- InGa4AlNP5 [Cm]: DFT-PBEsol heat of formation -0.35 eV atom⁻¹